Simulation summary

compound, space group, system, method, volume [Å³ per atom]
NiRh3, "Pm-3m, cubic", -, MACE-MPA-0 (machine-learned potential), 14
HfTiNb4, Amm2, 1 + 1 superlattice, r²SCAN, 19
RbKCu2C4, Pmmm, 2 + 2 superlattice, r²SCAN, 24
SnAgCuMgTe4, "P222, orthorhombic", "m/n superlattice, m = 1, n = 1", PET-MAD-S 1.6 (machine-learned potential), 32